compound & symmetry & theory & remark & bulk/shear modulus ratio & P-wave velocity V_P [km s⁻¹] & sound velocity v_T (shear mode) [km s⁻¹] & v_m [km s⁻¹] & θ_Debye [K] & κ_L,min [W m-1 K-1] \\
\hline
juangodoyite Na2Cu(CO3)2 & P21/c & DFT (r2SCAN) & - & 2.47 & 5.16 & 2.65 & 2.97 & 391 & 1.1 \\
CaMg2P2O8 & P-3, no. 147 & DFT (r2SCAN) & - & 2.77 & 7.09 & 3.50 & 3.93 & 493 & 1.4 \\
PdIrP & P4/nmm, no. 129 & DFT (r2SCAN) & metallic, and in good metals electrons carry most of the heat & 2.95 & 4.69 & 2.26 & 2.55 & 308 & 0.85 \\
C8H34Al2N6O16P4 & P-1, no. 2 & r2SCAN+rVV10 & - & 3.04 & 5.38 & 2.57 & 2.89 & 421 & 1.4 \\